Computed values

Au2Nb5 (I4/mmm, tetragonal) by r2SCAN → unscreened free-electron (Drude) plasma energy 4.97 eV, lowest principal unscreened plasma frequency 3.34 eV, lowest plasmon energy 11.64 eV, solar absorptivity of the opaque material 38 %, VLT (10 nm film) 18 %, width of the photon-energy range with hyperbolic dispersion 0.00 eV
Cu2RuY3 (P4/mmm, tetragonal) by r2SCAN → K_0 86 GPa
GaPd4Sc (C2/m, monoclinic) by r2SCAN → K_0 151 GPa
Ag2NaSeCl8 (P2/m, monoclinic) by r2SCAN+rVV10 shifted to the HSE06 gap → RI at 589 nm (47° from the c axis) 1.90, real part of the refractive index for E ∥ b at 589 nm 2.22, refractive index at 589 nm in a direction 42° from the a axis 2.55
MoW2Ta (Imm2, orthorhombic) by r2SCAN → density of states at the Fermi energy including spin-orbit interaction 0.37 per eV per atom
Ag2Au8In3 (C2/m) by r2SCAN → interband ε_2 averaged over 800–2500 nm 39
Mg2IrZn2 (C2/c) by r2SCAN → shortest Zn–Zn bond length 2.59 angstrom, d_NN(Ir–Zn) 2.66 angstrom, d_NN(Mg–Zn) 2.69 angstrom
C6H5ClN6 (Pc, monoclinic) by r2SCAN+rVV10 → m_e*[100] 1.4 m₀, electron effective mass along c 20 m₀, electron effective mass m_e* along the b direction 49 m₀
SrMn3P4O14 (P2_1/c, monoclinic) by r2SCAN+U → relative change in magnetic moment per unit volumetric strain, (dM/M)/(dV/V) 0.03, bulk modulus of elasticity 87.2 GPa
LaCo9Si4 (I4/mcm) by r2SCAN (remark: metallic, and in good metals electrons carry most of the heat) → K/G 2.45, v_l 6.28 km/s, transverse acoustic velocity 3.23 km/s, average sound speed v_avg 3.61 km/s, θ_Debye 465 K, minimal lattice thermal conductivity (k_min) 1.3 W m-1 K-1
Pd7YP2 (I4/mmm, tetragonal) by r2SCAN → imaginary part of the interband dielectric function at 0.5 eV 30, imaginary part of the interband dielectric function at 0.75 eV 20, imaginary part of the interband dielectric function at 1 eV 16, imaginary part of the interband dielectric function at 1.25 eV 12, imaginary part of the interband dielectric function at 1.5 eV 19, imaginary part of the interband dielectric function at 2 eV 23
MnW2Ti2 (I4/mmm, tetragonal) by r2SCAN → g(E_F) 0.99 per eV per atom